Calculated properties

(101)-oriented α-cristobalite SiO2 with single ≡Si–OH groups at a surface concentration of 4.9 nm⁻², reaction O-H* + RuO4 → O-RuO3(OH)*, 1.63 nm² slab cell, gas phase at 10 Pa | transition-state theory on HSE06-D3(BJ)//r2SCAN+rVV10 (remark: r2SCAN+rVV10 missed its lab check on sticking probabilities) | k_B T² d ln k/dT for the reaction from the adsorbed state at 250 °C: 1.32 eV | decadic logarithm of the rate coefficient in s⁻¹ for reaction out of the adsorbed state at 250 °C: -0.9 | log10(r_fwd / s⁻¹) per site at 250 °C, reverse reaction neglected: -8.4
β-Si3N4(0001) with 6.0 OH and 6.0 NH per nm², reaction OH* + aniline → NHPh* + H2O, 1.50 nm² cell, gas at 10 Pa | transition-state theory on ωB97M-V//r2SCAN+rVV10 (remark: r2SCAN+rVV10 missed its lab check on sticking probabilities; the slab has a lower form) | k_B T² d ln k/dT for the reaction from the adsorbed state at 250 °C: 2.57 eV | decadic logarithm of the rate coefficient in s⁻¹ for reaction out of the adsorbed state at 250 °C: -13.0 | log10(k_rev/s⁻¹) at 250 °C: -4.2 | base-10 logarithm of the reactive sticking coefficient, 250 °C: -23.5